[SOGGA] La₂Pd₂ZnSn (space group Pmc2₁) (remark: doubtful: it includes the strain energy of another functional's geometry): formation energy per atom = -0.8 eV/atom
[rMS-RPBEl] YNi₂In (space group P6₃/mmc) (remark: doubtful: it includes the strain energy of another functional's geometry): formation energy per atom = -0.4 eV/atom
[SG4] BaAg₄Zn₄ (space group I4/m) (remark: doubtful: it includes the strain energy of another functional's geometry): formation energy per atom = -0.1 eV/atom
[HSE06] ordered Y₃Mg₁.₅Zn₀.₅Ga (space group Cm): formation energy per atom = -0.4 eV/atom
[GGA-PBEsol] MgScZrIr (space group F4̄3m): formation energy per atom = -0.5 eV/atom
[r2SCAN+D3(BJ)-ATM] Ru₃CuAl₂ (space group P3̄m1) (remark: doubtful: it includes the strain energy of another functional's geometry): formation energy per atom = -0.3 eV/atom
[MACE-MPA-0 (machine-learned potential)] Sr₃In₄Ga₂ (space group C2/m): formation energy per atom = -0.4 eV/atom
[r2SCAN+D3(BJ)] InGa3TeSe3 (space group Cm): formation energy per atom = -0.6 eV/atom
[HSE06] Y6Cu4AgAu (space group I4/mmm): formation energy per atom = -0.4 eV/atom
[HSE06] TiNiAg (space group I4mm) (remark: doubtful: it includes the strain energy of another functional's geometry): formation energy per atom = -0.1 eV/atom
[AM05] Nb₂Pd (space group I4/mcm) (remark: doubtful: it includes the strain energy of another functional's geometry): formation energy per atom = -0.1 eV/atom
[r2SCAN+D3(BJ)] ordered In₀.₅Ga₀.₅Te (space group P3̄m1): formation energy per atom = -0.4 eV/atom
[r2SCAN+D3(BJ)] Zr₂TiPtS₈ (space group P2/m): formation energy per atom = -1.4 eV/atom
[PET-OMat-S (machine-learned potential)] Gd₂Co₂BC₃ (space group P1): formation energy per atom = -0.4 eV/atom
[BEEF-vdW] IrRh₂Co₄Ni (space group I4/mmm) (remark: doubtful: it includes the strain energy of another functional's geometry): formation energy per atom = 0.1 eV/atom
[TPSS] ordered AgTe₀.₅S₁.₅ (space group Cc) (remark: doubtful: it includes the strain energy of another functional's geometry): formation energy per atom = 0.0 eV/atom